DFT results

Crystal & Symmetry & System & Functional & Energy of formation [eV per atom] \\
\hline
Bi1.5Sb0.5MgO6 & P42/mnm & random alloy & DFT (r2SCAN) & -1.52 \\